Relaxed structures from a DFT study of these cases:
- tricarbonyl(trimethylenemethane)ruthenium adsorbed on a full inhibitor layer of butylphosphonic acid (bound by BuPO3H2 + OH* → PC4H10O3* + H2O; 4.7 per nm²) on amorphous Ta2O5 with 4.7 OH per nm²
- the reaction [C4H10O3P]* + Ru(tmm)(CO)3 → [C4H10O3P]Ru(tmm)(CO)2* + CO (Ru(tmm)(CO)3 = tricarbonyl(trimethylenemethane)ruthenium) at a full inhibitor layer of butylphosphonic acid (bound by BuPO3H2 + OH* → PC4H10O3* + H2O; 4.7 per nm²) on amorphous Ta2O5 with 4.7 OH per nm²
- the reaction Ru(tmm)(CO)3 → Ru(tmm)(CO)2* + CO (Ru(tmm)(CO)3 = tricarbonyl(trimethylenemethane)ruthenium) at a full inhibitor layer of butylphosphonic acid (bound by BuPO3H2 + OH* → PC4H10O3* + H2O; 4.7 per nm²) on amorphous Ta2O5 with 4.7 OH per nm²
- tricarbonyl(trimethylenemethane)ruthenium adsorbed on a full inhibitor layer of butylphosphonic acid (bound by BuPO3H2 + OH* → PC4H10O3* + H2O; 4.7 per nm²), less one molecule per cell, on amorphous Ta2O5 with 4.7 OH per nm²
- the reaction [C4H10O3P]* + Ru(tmm)(CO)3 → [C4H10O3P]Ru(tmm)(CO)2* + CO (Ru(tmm)(CO)3 = tricarbonyl(trimethylenemethane)ruthenium) at a full inhibitor layer of butylphosphonic acid (bound by BuPO3H2 + OH* → PC4H10O3* + H2O; 4.7 per nm²), less one molecule per cell, on amorphous Ta2O5 with 4.7 OH per nm²
- the reaction O-H* + Ru(tmm)(CO)3 → O-Ru(CO)3(tmm·H)* (Ru(tmm)(CO)3 = tricarbonyl(trimethylenemethane)ruthenium) at a full inhibitor layer of butylphosphonic acid (bound by BuPO3H2 + OH* → PC4H10O3* + H2O; 4.7 per nm²), less one molecule per cell, on amorphous Ta2O5 with 4.7 OH per nm²
- the reaction Ru(tmm)(CO)3 → Ru(tmm)(CO)2* + CO (Ru(tmm)(CO)3 = tricarbonyl(trimethylenemethane)ruthenium) at a full inhibitor layer of butylphosphonic acid (bound by BuPO3H2 + OH* → PC4H10O3* + H2O; 4.7 per nm²), less one molecule per cell, on amorphous Ta2O5 with 4.7 OH per nm²

They can include metastable forms and reference structures, such as a clean host or a free molecule. Learned potentials proposed many of the starting structures, and made any amorphous part.

A slab (C31H72O81P6RuTa24), relaxed in r2SCAN+rVV10 with the first 49 atoms held:
215
Lattice="11.1278 0 0 -0.443 11.4116 0 0 0 35" pbc="T T F"
H 3.724 9.519 6
H 2.882 7.387 6.176
O 2.842 9.295 6.318
O 2.924 6.495 6.567
H 0.595 9.244 6.573
H 1.854 0.684 7.546
O 0.745 9.534 7.479
H 6.773 5.905 7.679
O 9.882 7.999 7.74
O 7.698 6.181 7.752
O 4.599 10.291 7.785
O 2.536 0.328 8.125
O 4.84 5.154 8.054
Ta 2.679 9.712 8.248
Ta 3.183 6.081 8.387
O 7.596 0.341 8.471
O 9.711 10.951 8.577
H 5.228 4.593 8.747
O 1.61 5.16 8.701
O 10.525 2.332 8.774
O 10.202 5.142 8.752
Ta 9.133 6.652 8.841
O 3.209 7.957 8.753
Ta 5.841 0.005 9.033
O 1.934 2.64 8.963
Ta 10.502 9.309 9.037
O 4.866 1.625 9.154
Ta 9.224 1.087 9.33
Ta 0.371 3.85 9.551
O 7.918 2.576 9.663
O 1.227 9.525 9.707
Ta 3.028 1.444 9.814
O 8.508 8.423 9.819
O 3.427 10.754 9.916
O -0.254 7.551 10.129
O 3.652 5.793 10.381
O 8.093 5.995 10.474
O 5.946 4.169 10.618
O 5.814 10.594 10.649
Ta 7.89 4.029 10.814
O 9.86 3.814 10.904
O 9.649 0.663 11.041
O 5.704 8.032 10.97
O 10.435 9.963 11.014
O 1.763 1.004 11.234
O 3.557 2.826 11.165
O 1.224 3.877 11.188
Ta 7.494 7.897 11.373
O 2.809 8.551 11.393
Ta 0.795 8.454 11.537
Ta 4.305 4.599 11.563
Ta 4.341 9.549 11.608
Ta -0.256 11.377 12.261
O 1.326 6.812 12.436
O 11.042 1.985 12.543
O 8.031 3.664 12.627
O 10.108 7.984 12.585
O 7.619 9.343 12.601
Ta 1.983 2.603 12.684
O 3.74 11.004 12.704
O 0.901 9.896 12.804
O 5.407 5.333 12.943
O 7.76 6.702 12.93
Ta 10.039 3.502 13.039
O 2.885 4.607 12.978
O 10.479 5.35 13.201
O 4.84 8.72 13.289
O 9.523 11.125 13.53
O 1.626 0.798 13.713
O 3.574 2.195 13.656
O 0.859 3.681 13.872
Ta 1.429 5.668 13.911
Ta 9.691 6.995 14.083
Ta 3.455 0.352 14.326
Ta 6.654 5.741 14.28
Ta 8.222 10.019 14.323
O 2.925 6.841 14.628
O 9.362 3.117 14.742
O 0.203 7.008 14.902
Ta 4.102 8.207 14.931
O 8.51 5.596 15.033
O 8.676 8.37 15.027
O 3.183 9.827 15.021
O 5.838 7.117 15.14
O 6.634 10.566 15.125
O 5.13 0.917 15.182
O 6.553 4.154 15.36
O 1.421 4.989 15.888
O 9.195 10.831 15.987
O 7.585 1.904 16.05
Ta 8.242 3.815 16.194
O 2.77 0.643 16.258
Ta 6.436 0.506 16.44
O 10.12 4.474 16.811
O 4.512 8.127 16.962
P 0.464 4.794 17.062
H 0.853 2.532 17.424
H 3.544 5.527 17.434
P 8.817 10.587 17.439
O 4.349 10.962 17.383
P 3.347 0.042 17.549
O 7.449 5.421 17.465
H 6.296 7.724 17.628
O 2.15 7.889 17.724
O 7.327 10.841 17.676
H 1.16 6.802 17.762
O 9.138 9.111 17.842
H 1.96 9.394 17.754
H 8.309 8.581 17.944
C 1.11 3.433 17.991
H 2.199 3.51 17.978
O 0.5 6.057 17.956
H 0.179 0.106 18.111
O 8.132 3.13 18.148
P 3.587 7.594 18.076
O 1.944 10.349 18.078
O 6.212 1.444 18.239
O 3.811 6.026 18.222
O 6.98 7.708 18.331
H 9.74 6.968 18.401
C 10.295 0.14 18.528
H 9.955 1.18 18.489
H 3.845 2.089 18.662
P 7.531 6.246 18.732
C 3.232 1.214 18.883
H 2.189 1.526 18.897
P 6.976 2.534 18.975
C 9.198 6.53 19.233
O 5.846 3.535 19.336
C 0.587 3.417 19.427
H 9.609 5.523 19.358
H 4.583 9.249 19.365
H 10.665 3.737 19.452
H 6.158 4.482 19.623
C 4.162 8.27 19.624
H 0.579 2.394 19.797
O 6.735 5.738 19.932
H 5.001 7.642 19.943
H 10.272 9.951 19.868
C 9.841 10.95 19.941
H 1.485 5.289 19.971
C 3.592 0.621 20.244
H 8.751 1.569 20.16
H 4.646 0.334 20.251
H 2.455 3.894 20.341
H 8.81 10.807 20.289
C 1.43 4.271 20.361
H 2.569 11.119 20.404
H 0.919 0.571 20.539
C 7.79 1.98 20.467
C 9.369 7.312 20.526
H 0.153 8.328 20.479
H 8.885 8.291 20.459
H 2.317 9.043 20.452
H 0.263 6.602 20.618
C 3.151 8.409 20.765
H 6.946 0.04 20.898
C 11.074 0.329 20.971
H 8.015 2.912 21.005
H 2.719 7.435 21.01
C 10.821 7.463 20.967
H 10.582 1.282 21.188
H 3.873 2.519 21.188
H 4.027 5.235 21.239
H 2.247 1.922 21.27
H 8.841 6.769 21.306
C 7.064 1.01 21.394
C 3.289 1.613 21.358
H 6.058 1.373 21.602
H 5.487 3.289 21.706
H 4.176 10.029 21.724
C 0.893 4.277 21.781
H -0.144 4.617 21.806
C 3.871 9.009 21.975
H 4.796 8.45 22.121
H 0.408 10.134 22.086
H 0.915 3.279 22.229
C 4.33 5.64 22.199
C -0.276 10.966 22.259
H 1.475 4.941 22.421
Ru 6.588 5.782 22.363
H 8.714 0.223 22.51
C -0.203 7.559 22.483
C 5.759 3.737 22.648
H 3.782 6.496 22.563
C 7.001 7.611 22.57
H 9.922 10.541 22.641
C 7.835 0.839 22.704
C 3.518 1.089 22.764
H 0.813 7.777 22.809
O 7.324 8.686 22.838
H 4.537 0.733 22.907
H 10.63 6.616 22.944
H 10.269 8.334 22.882
H 0.59 0.188 23.04
H 2.851 0.255 22.98
H 8.217 1.815 23.026
C 8.22 5.168 23.031
C 4.956 4.795 23.153
H 2.142 9.54 23.193
H 6.314 3.122 23.345
C 3.094 9.015 23.282
H 3.332 1.87 23.505
H 6.068 10.724 23.497
O 9.097 4.685 23.609
H 2.874 8.004 23.631
C 7.016 0.22 23.829
H 3.671 9.513 24.064
H 6.257 0.916 24.193
C 5.585 5.514 24.239
H 5.103 6.413 24.608
H 7.209 11.363 24.673
H 6.142 4.951 24.979
C 2.056 4.653 25.14
O 1.848 5.76 25.179

A slab (C30H72O80P6RuTa24), relaxed in r2SCAN+rVV10 with the first 49 atoms held:
213
Lattice="11.1278 0 0 -0.443 11.4116 0 0 0 35" pbc="T T F"
H 3.724 9.519 6
H 2.882 7.387 6.176
O 2.842 9.295 6.318
O 2.924 6.495 6.567
H 0.595 9.244 6.573
H 1.854 0.684 7.546
O 0.745 9.534 7.479
H 6.773 5.905 7.679
O 9.882 7.999 7.74
O 7.698 6.181 7.752
O 4.599 10.291 7.785
O 2.536 0.328 8.125
O 4.84 5.154 8.054
Ta 2.679 9.712 8.248
Ta 3.183 6.081 8.387
O 7.596 0.341 8.471
O 9.711 10.951 8.577
H 5.228 4.593 8.747
O 1.61 5.16 8.701
O 10.525 2.332 8.774
O 10.202 5.142 8.752
Ta 9.133 6.652 8.841
O 3.209 7.957 8.753
Ta 5.841 0.005 9.033
O 1.934 2.64 8.963
Ta 10.502 9.309 9.037
O 4.866 1.625 9.154
Ta 9.224 1.087 9.33
Ta 0.371 3.85 9.551
O 7.918 2.576 9.663
O 1.227 9.525 9.707
Ta 3.028 1.444 9.814
O 8.508 8.423 9.819
O 3.427 10.754 9.916
O -0.254 7.551 10.129
O 3.652 5.793 10.381
O 8.093 5.995 10.474
O 5.946 4.169 10.618
O 5.814 10.594 10.649
Ta 7.89 4.029 10.814
O 9.86 3.814 10.904
O 9.649 0.663 11.041
O 5.704 8.032 10.97
O 10.435 9.963 11.014
O 1.763 1.004 11.234
O 3.557 2.826 11.165
O 1.224 3.877 11.188
Ta 7.494 7.897 11.373
O 2.809 8.551 11.393
Ta 0.795 8.454 11.538
Ta 4.304 4.599 11.563
Ta 4.341 9.549 11.607
Ta -0.256 11.377 12.26
O 1.327 6.813 12.439
O 11.042 1.985 12.543
O 8.031 3.665 12.628
O 10.108 7.984 12.586
O 7.619 9.343 12.601
Ta 1.983 2.603 12.684
O 3.74 11.004 12.704
O 0.901 9.897 12.804
O 5.407 5.334 12.942
O 7.762 6.703 12.931
Ta 10.039 3.503 13.039
O 2.885 4.607 12.979
O 10.48 5.351 13.201
O 4.839 8.719 13.288
O 9.523 11.125 13.529
O 1.626 0.798 13.713
O 3.573 2.195 13.656
O 0.86 3.682 13.873
Ta 1.429 5.669 13.914
Ta 9.692 6.996 14.083
Ta 3.455 0.352 14.325
Ta 6.655 5.741 14.279
Ta 8.221 10.02 14.323
O 2.925 6.839 14.633
O 9.363 3.119 14.743
O 0.203 7.008 14.903
Ta 4.102 8.207 14.931
O 8.511 5.597 15.034
O 8.677 8.371 15.028
O 3.183 9.827 15.02
O 5.839 7.117 15.139
O 6.633 10.565 15.126
O 5.13 0.918 15.18
O 6.555 4.154 15.357
O 1.418 4.987 15.893
O 9.193 10.835 15.986
O 7.585 1.904 16.05
Ta 8.243 3.816 16.194
O 2.769 0.646 16.256
Ta 6.435 0.507 16.439
O 10.12 4.472 16.818
O 4.514 8.129 16.963
P 0.464 4.798 17.069
H 3.547 5.528 17.438
P 8.816 10.591 17.439
O 4.346 10.963 17.382
P 3.345 0.042 17.547
H 0.857 2.54 17.451
O 7.443 5.42 17.46
H 6.288 7.731 17.62
O 2.152 7.891 17.725
O 7.327 10.845 17.677
H 1.159 6.807 17.764
O 9.137 9.116 17.842
H 1.959 9.393 17.751
H 8.308 8.584 17.937
C 1.114 3.446 18.01
H 2.203 3.525 17.992
O 0.496 6.065 17.957
H 0.179 0.11 18.109
O 8.128 3.132 18.148
P 3.59 7.597 18.077
O 1.94 10.35 18.072
O 6.206 1.448 18.236
O 3.814 6.029 18.224
O 6.977 7.713 18.318
H 9.734 6.966 18.392
C 10.295 0.144 18.527
H 9.955 1.184 18.489
H 3.841 2.087 18.664
P 7.524 6.251 18.723
C 3.227 1.212 18.883
H 2.184 1.524 18.897
P 6.971 2.537 18.973
C 9.19 6.533 19.226
O 5.843 3.538 19.334
C 0.596 3.44 19.448
H 9.598 5.526 19.355
H 4.58 9.255 19.364
H 10.679 3.771 19.478
H 6.154 4.487 19.617
C 4.163 8.275 19.624
H 0.578 2.417 19.819
O 6.724 5.746 19.922
H 5.004 7.65 19.943
H 10.279 9.957 19.867
C 9.842 10.953 19.939
H 1.51 5.303 20.004
H 4.639 0.323 20.247
C 3.586 0.614 20.242
H 8.741 1.561 20.155
H 8.812 10.804 20.285
H 2.475 3.899 20.351
C 1.452 4.282 20.384
H 8.885 8.301 20.443
H 2.56 11.114 20.4
H 0.912 0.586 20.538
C 7.782 1.976 20.464
C 9.362 7.32 20.515
H 0.154 8.321 20.464
H 2.316 9.043 20.454
H 0.251 6.596 20.615
C 3.152 8.411 20.766
H 6.925 0.039 20.884
C 11.068 0.338 20.969
H 8.012 2.904 21.006
H 2.723 7.435 21.012
C 10.814 7.463 20.957
H 10.569 1.287 21.186
H 3.876 2.509 21.189
H 4.027 5.252 21.245
H 2.248 1.918 21.273
H 8.831 6.783 21.296
C 7.052 1.005 21.386
C 3.289 1.605 21.358
H 6.05 1.375 21.6
H 5.476 3.294 21.69
H 4.169 10.034 21.726
C 0.921 4.27 21.807
H -0.105 4.64 21.843
C 3.87 9.013 21.975
H 4.798 8.459 22.121
H 0.41 10.148 22.086
H 0.91 3.259 22.225
C 4.337 5.65 22.206
C -0.276 10.977 22.258
Ru 6.594 5.779 22.351
H 8.698 0.195 22.493
H 1.524 4.895 22.47
C -0.212 7.568 22.473
C 5.757 3.736 22.633
H 3.797 6.507 22.576
C 7.008 7.604 22.576
H 9.923 10.55 22.643
C 7.826 0.819 22.693
C 3.519 1.078 22.763
H 0.805 7.784 22.798
H 4.536 0.715 22.903
H 10.616 6.63 22.939
H 10.263 8.348 22.865
O 7.333 8.677 22.851
H 0.587 0.203 23.038
H 2.847 0.248 22.981
H 8.22 1.789 23.018
C 8.226 5.149 23.005
C 4.965 4.796 23.15
H 2.138 9.533 23.194
H 6.316 3.115 23.321
C 3.094 9.015 23.283
H 3.341 1.86 23.505
H 6.049 10.713 23.486
O 9.103 4.654 23.571
H 2.881 8.002 23.632
C 7.006 0.204 23.818
H 3.667 9.518 24.066
H 6.255 0.905 24.188
C 5.606 5.504 24.235
H 5.133 6.403 24.614
H 7.2 11.337 24.659
H 6.168 4.934 24.966

A slab (C27H63O79P5RuTa24), relaxed in r2SCAN+rVV10 with the first 49 atoms held:
199
Lattice="11.1278 0 0 -0.443 11.4116 0 0 0 35" pbc="T T F"
H 3.724 9.519 6
H 2.882 7.387 6.176
O 2.842 9.295 6.318
O 2.924 6.495 6.567
H 0.595 9.244 6.573
H 1.854 0.684 7.546
O 0.745 9.534 7.479
H 6.773 5.905 7.679
O 9.882 7.999 7.74
O 7.698 6.181 7.752
O 4.599 10.291 7.785
O 2.536 0.328 8.125
O 4.84 5.154 8.054
Ta 2.679 9.712 8.248
Ta 3.183 6.081 8.387
O 7.596 0.341 8.471
O 9.711 10.951 8.577
H 5.228 4.593 8.747
O 1.61 5.16 8.701
O 10.525 2.332 8.774
O 10.202 5.142 8.752
Ta 9.133 6.652 8.841
O 3.209 7.957 8.753
Ta 5.841 0.005 9.033
O 1.934 2.64 8.963
Ta 10.502 9.309 9.037
O 4.866 1.625 9.154
Ta 9.224 1.087 9.33
Ta 0.371 3.85 9.551
O 7.918 2.576 9.663
O 1.227 9.525 9.707
Ta 3.028 1.444 9.814
O 8.508 8.423 9.819
O 3.427 10.754 9.916
O -0.254 7.551 10.129
O 3.652 5.793 10.381
O 8.093 5.995 10.474
O 5.946 4.169 10.618
O 5.814 10.594 10.649
Ta 7.89 4.029 10.814
O 9.86 3.814 10.904
O 9.649 0.663 11.041
O 5.704 8.032 10.97
O 10.435 9.963 11.014
O 1.763 1.004 11.234
O 3.557 2.826 11.165
O 1.224 3.877 11.188
Ta 7.494 7.897 11.373
O 2.809 8.551 11.393
Ta 0.8 8.448 11.535
Ta 4.31 4.614 11.575
Ta 4.332 9.555 11.593
Ta -0.252 11.36 12.293
O 1.337 6.81 12.431
O 7.558 9.462 12.492
O 11.038 1.987 12.575
O 8.06 3.733 12.628
O 10.109 7.991 12.561
O 3.673 11.028 12.626
Ta 1.996 2.611 12.698
O 0.961 9.911 12.764
O 5.434 5.414 12.903
Ta 10.099 3.575 12.985
O 2.903 4.639 12.984
O 7.788 6.81 12.961
O 10.495 5.403 13.28
O 4.873 8.809 13.293
O 1.634 0.803 13.728
O 3.558 2.234 13.677
O 9.716 10.952 13.708
O 0.881 3.722 13.892
Ta 1.48 5.724 13.95
Ta 9.728 7.112 14.137
Ta 8.052 10.09 14.169
Ta 3.473 0.333 14.278
Ta 6.662 5.803 14.28
H 8.642 1.433 14.413
O 8.042 0.66 14.472
O 9.324 3.03 14.648
O 2.982 6.949 14.585
O 5.282 0.811 14.817
O 0.271 7.125 14.874
Ta 4.156 8.294 14.963
O 8.825 8.607 15.006
O 3.163 9.9 15.023
O 8.526 5.727 15.078
O 5.839 7.139 15.232
O 6.642 4.278 15.325
O 6.534 10.094 15.332
O 1.536 5.161 15.949
Ta 6.655 0.543 16.015
Ta 8.403 3.843 16.175
O 3.057 0.835 16.288
O 7.183 2.281 16.39
H 9.981 10.009 16.378
O 10.25 4.721 16.602
H 0.246 0.794 16.677
H 6.608 7.33 17.026
O 4.419 8.34 16.966
P 0.494 5.157 17.071
H 0.393 9.845 17.156
O 8.279 0.116 17.321
C 10.497 10.189 17.32
O 5.254 0.126 17.386
O 9.413 2.472 17.423
C 10.973 0.289 17.563
P 3.788 0.597 17.604
O 0.294 6.571 17.717
H 1.039 7.227 17.741
O 7.795 4.783 17.789
O 7.179 7.248 17.818
P 9.37 1.027 17.888
H 1.106 3.063 17.863
H 4.023 2.931 17.992
H 9.772 8.318 18.028
O 2.154 8.492 18.064
P 3.564 7.969 18.197
H 2.354 10.046 18.197
C 1.075 4.047 18.341
H 0.502 0.558 18.396
O 3.502 6.42 18.365
C 9.837 9.341 18.405
H 8.798 9.659 18.544
O 2.583 10.993 18.503
C 3.911 2.053 18.635
H 2.104 4.333 18.567
P 7.111 5.891 18.622
H 4.416 6.005 18.596
O 5.729 5.508 19.04
H 6.015 2.178 19.072
H 2.965 2.155 19.175
H 10.272 4.079 19.306
H 4.73 9.666 19.357
O 9.16 1.127 19.465
C 5.094 1.936 19.612
C 0.197 4.027 19.601
H 9.145 6.558 19.627
C 4.409 8.656 19.621
H 0.443 8.905 19.63
C 10.581 9.353 19.732
H 5.313 8.058 19.767
H 8.82 0.318 19.867
H 5.202 0.899 19.95
C 8.2 6.162 20.013
H 0.316 3.051 20.085
H 10.719 10.368 20.112
H 0.42 6.102 20.17
H 8.415 5.158 20.396
H 4.771 3.865 20.495
H 2.692 5.133 20.525
H 10.034 8.794 20.496
C 0.517 5.114 20.629
H 2.71 9.355 20.736
C 4.963 2.843 20.827
H 7.514 8.061 20.787
H 0.878 1.112 20.861
C 3.53 8.642 20.874
H 3.062 7.659 20.983
H 7.088 3.145 21.09
C 7.629 7.026 21.133
H 2.341 0.084 21.28
C 1.898 4.97 21.256
H 4.099 2.527 21.423
H 10.886 5.067 21.419
H 6.627 6.664 21.387
H 5.772 10.361 21.353
C 1.52 0.699 21.63
C 6.227 2.814 21.677
H 2.034 3.971 21.681
O 8.398 10.949 21.858
H 4.281 11.131 21.888
H 6.445 1.803 22.032
H 2.04 5.695 22.061
H 9.5 7.387 22.135
C 4.991 10.329 22.115
C 4.298 8.974 22.152
H 5.041 8.192 22.337
C 8.506 7 22.381
C 9.391 11.034 22.43
H 6.139 3.465 22.549
H 10.919 2.495 22.564
H 8.658 5.957 22.684
C 1.634 1.393 22.873
O 0.858 8.334 22.934
H 3.601 8.938 22.996
C 0.499 9.409 23.092
H 5.463 10.564 23.071
H 7.686 8.814 23.244
C 0.439 2.049 23.309
Ru -0.078 11.219 23.336
C 7.906 7.786 23.538
H 3.199 0.085 23.614
C 2.352 0.698 23.895
H 6.967 7.335 23.87
H 0.421 2.502 24.292
H 8.58 7.818 24.396
H 2.376 1.117 24.893
C 10.364 11.001 25.111
O 9.963 10.892 26.176

A slab (C27H63O79P5RuTa24), relaxed in r2SCAN+rVV10 with the first 49 atoms held:
199
Lattice="11.1278 0 0 -0.443 11.4116 0 0 0 35" pbc="T T F"
H 3.724 9.519 6
H 2.882 7.387 6.176
O 2.842 9.295 6.318
O 2.924 6.495 6.567
H 0.595 9.244 6.573
H 1.854 0.684 7.546
O 0.745 9.534 7.479
H 6.773 5.905 7.679
O 9.882 7.999 7.74
O 7.698 6.181 7.752
O 4.599 10.291 7.785
O 2.536 0.328 8.125
O 4.84 5.154 8.054
Ta 2.679 9.712 8.248
Ta 3.183 6.081 8.387
O 7.596 0.341 8.471
O 9.711 10.951 8.577
H 5.228 4.593 8.747
O 1.61 5.16 8.701
O 10.525 2.332 8.774
O 10.202 5.142 8.752
Ta 9.133 6.652 8.841
O 3.209 7.957 8.753
Ta 5.841 0.005 9.033
O 1.934 2.64 8.963
Ta 10.502 9.309 9.037
O 4.866 1.625 9.154
Ta 9.224 1.087 9.33
Ta 0.371 3.85 9.551
O 7.918 2.576 9.663
O 1.227 9.525 9.707
Ta 3.028 1.444 9.814
O 8.508 8.423 9.819
O 3.427 10.754 9.916
O -0.254 7.551 10.129
O 3.652 5.793 10.381
O 8.093 5.995 10.474
O 5.946 4.169 10.618
O 5.814 10.594 10.649
Ta 7.89 4.029 10.814
O 9.86 3.814 10.904
O 9.649 0.663 11.041
O 5.704 8.032 10.97
O 10.435 9.963 11.014
O 1.763 1.004 11.234
O 3.557 2.826 11.165
O 1.224 3.877 11.188
Ta 7.494 7.897 11.373
O 2.809 8.551 11.393
Ta 0.799 8.449 11.536
Ta 4.31 4.615 11.575
Ta 4.332 9.554 11.594
Ta -0.253 11.361 12.293
O 1.34 6.813 12.435
O 7.564 9.462 12.488
O 11.04 1.988 12.573
O 8.061 3.738 12.628
O 10.116 7.992 12.566
O 3.67 11.026 12.628
Ta 1.996 2.612 12.697
O 0.962 9.913 12.764
O 5.437 5.411 12.903
Ta 10.102 3.578 12.982
O 2.904 4.641 12.984
O 7.79 6.812 12.963
O 10.496 5.405 13.279
O 4.871 8.806 13.292
O 1.634 0.804 13.73
O 3.555 2.236 13.678
O 9.717 10.96 13.712
O 0.881 3.723 13.891
Ta 1.482 5.725 13.951
Ta 9.729 7.114 14.142
Ta 8.052 10.093 14.165
Ta 3.471 0.333 14.279
Ta 6.667 5.798 14.28
O 8.013 0.666 14.419
H 8.621 1.433 14.374
O 9.324 3.027 14.64
O 2.984 6.954 14.59
O 5.28 0.823 14.804
O 0.272 7.119 14.882
Ta 4.163 8.293 14.968
O 8.829 8.612 15.006
O 3.174 9.904 15.032
O 8.531 5.727 15.081
O 5.842 7.132 15.232
O 6.651 4.269 15.321
O 6.522 10.09 15.308
O 1.549 5.151 15.947
Ta 6.657 0.543 15.991
Ta 8.412 3.836 16.173
O 3.071 0.84 16.296
H 10.071 10.027 16.336
O 7.188 2.273 16.398
O 10.261 4.712 16.598
H 0.309 0.815 16.705
H 6.631 7.326 17.039
O 4.428 8.33 16.972
P 0.509 5.135 17.069
O 8.338 0.088 17.216
H 0.46 9.866 17.158
C 10.556 10.196 17.296
O 5.272 0.107 17.369
O 9.434 2.459 17.394
C 11.01 0.292 17.567
P 3.809 0.584 17.604
O 0.316 6.543 17.731
H 1.059 7.202 17.748
P 9.389 1.008 17.84
H 1.127 3.03 17.842
O 7.808 4.772 17.79
O 7.21 7.241 17.824
H 4.112 2.906 18.025
H 9.865 8.299 17.972
O 2.163 8.473 18.072
P 3.576 7.955 18.205
H 2.374 10.031 18.19
C 1.096 4.01 18.328
C 9.875 9.323 18.347
H 0.504 0.555 18.429
O 3.516 6.405 18.374
H 8.82 9.604 18.437
H 2.126 4.3 18.547
O 2.604 10.976 18.497
P 7.137 5.884 18.629
H 4.431 5.996 18.605
C 3.959 2.024 18.655
H 6.063 2.005 19.098
O 5.754 5.513 19.052
H 3.009 2.152 19.181
H 10.301 4.038 19.308
O 9.102 1.09 19.405
H 4.752 9.645 19.377
C 5.126 1.851 19.642
C 0.227 3.985 19.596
H 9.181 6.533 19.626
C 4.414 8.638 19.635
H 0.457 9.009 19.64
C 10.554 9.362 19.708
H 8.788 0.26 19.786
H 5.307 8.027 19.794
H 5.151 0.822 20.016
C 8.234 6.147 20.016
H 0.345 3.009 20.084
H 0.551 6.057 20.112
H 10.57 10.376 20.116
H 8.44 5.142 20.402
H 10.024 8.737 20.432
H 4.953 3.83 20.458
H 2.73 4.887 20.614
C 0.557 5.083 20.61
H 2.732 9.384 20.743
H 1.434 0.094 20.809
C 5.074 2.808 20.825
H 7.544 8.051 20.778
H 3.008 7.662 20.947
C 3.514 8.631 20.874
H 7.221 2.954 21.056
C 7.669 7.021 21.133
C 1.891 4.875 21.314
H 4.198 2.578 21.443
H 10.888 5.112 21.358
H 6.671 6.656 21.397
H 5.711 10.354 21.441
H 1.989 1.676 21.562
C 1.63 0.664 21.708
C 6.343 2.718 21.664
O 8.355 10.85 21.722
H 1.908 3.917 21.843
H 6.485 1.708 22.062
H 2.075 5.657 22.054
H 9.534 7.425 22.137
H 4.22 11.063 22.066
C 4.269 8.898 22.174
H 0.694 9.508 22.25
C 4.947 10.261 22.217
H 5.016 8.111 22.325
C 9.258 11.268 22.299
C 8.549 7.012 22.38
H 6.319 3.411 22.508
H 8.725 5.973 22.683
C 1.575 11.384 22.897
H 3.564 8.818 23.007
C 0.93 10.125 23.109
H 7.71 8.816 23.247
H 5.439 10.431 23.177
Ru 0.045 0.508 23.307
C 10.618 2.342 23.3
O 10.291 3.438 23.293
C 7.929 7.785 23.536
H 2.52 1.806 23.94
H 6.988 7.327 23.85
H 1.099 9.603 24.043
C 2.146 0.796 24.057
H 8.591 7.812 24.403
C 10.42 0.049 25.003
H 2.331 0.326 25.015
O 9.56 11.163 26.026
